First-principles data

amorphous Si3N4 bearing 4.3 fluorine atoms and 4.3 NH groups per square nanometer, reaction Mo(CO)6 → MoC6O6* (in which the surface's Si-N bond parts), simulation cell cross-section 1.16 nm² / r2SCAN+rVV10 (remark: one patch of a glass that a learned potential made; the slab has a lower form) / d_TS(O–Si) of the bond formed in the reaction: 2.25 angstrom / d_TS(C–N) of the bond formed in the reaction: 1.64 angstrom / Si–N separation at the saddle point for the bond that breaks: 1.90 angstrom / lower limit on the imaginary-mode wavenumber at the TS: 270 cm-1
HfF → Hf + F (gas phase) / PBE0-D3(BJ)//ωB97X-D3(BJ) (remark: not checked against measurements; an atom's spin-orbit lowering may be too small) / energy required to break the bond at T = 0 K: 6.75 eV